| Compound | System | Method | Remark | Result |
|---|---|---|---|---|
| hydroxylated α-Al2O3(1-102) surface with 4.1 terminal and 4.1 bridging OH groups per nm² | surface Al atom (bonded to 5 O, and to S of the adsorbate; 1.6 Å below the adsorbate-free surface's top heavy atom) beside reacted H2S (split into SH (on Al) and H (on O)), surface coverage 0.82 nm⁻² | r²SCAN ΔSCF on r²SCAN+rVV10 geometries | its lab check passed, but had no case like this; other products may be lower | ΔBE(Al 2p3/2) vs. the substrate peak 0.21 eV; initial-state term of ΔE_B(Al 2p3/2) relative to the substrate line 0.25 eV; core-hole screening contribution to the Al 2p3/2 BE shift relative to the substrate signal -0.04 eV |
| AlN(0001) surface with three F atoms per four surface Al atoms | surface Al atom (bonded to 3 N, and to C of the adsorbate; 1.8 Å below the adsorbate-free surface's top heavy atom) beside reacted GaMe3 (split into C2H6Ga (on Al and F) and CH3 (on Al)), surface coverage 1.00 nm⁻² | r²SCAN ΔSCF on r²SCAN+rVV10 geometries | its lab check passed, but had no case like this; the slab has an unscreened polarization field; the slab's own field lowers the top's lines by roughly 0.55 eV against the substrate's; other products may be lower | ΔBE(Al 2p3/2) vs. the substrate peak 0.47 eV; initial-state term of ΔE_B(Al 2p3/2) relative to the substrate line 0.38 eV |